{"formula": "AbbA-BccB-CbbC-AccA-stacked 4-layer GaS", "case": "stacking written from the bottom layer up, anion sites capitalized", "xc": "optB86b-vdW", "remark": "not checked against measurements; this method probably binds layers somewhat too strongly", "interlayer binding energy (per interface) [meV/Å²]": 19.22}